Calculated properties

At the HSE06 ΔSCF on r²SCAN geometries level, the molybdenum–vacancy complex (Mo(W)–Va(Se)) in 2H-tungsten diselenide in #194 (2H polytype, at the measured lattice, charge 0, atom: W with 5 Se at 2.49 to 2.53 Å and 1 Mo at 3.09 Å, 2.5 Å from the defect) (remark: such values missed their lab check, which had only other elements) shows a W 4f core-level shift relative to the perfect crystal of 0.02 eV.